HSE06 with spin-orbit coupling where it matters, at 300 K gives YAgO2 in R-3m a density of states effective mass for electrons m_de with the HSE06 hybrid functional of 0.68 m_0. r2SCAN+rVV10 predicts that Y5Bi4Se in I4/m has a heat of formation of -1.31 eV per atom. r2SCAN meta-GGA gives the (111) Zr2MnGe2 surface in P4/mbm a WF of 4.14 eV. r2SCAN meta-GGA predicts that the (0001) MAX-phase niobium germanium carbide surface has a γ_surf of 2.46 J m-2.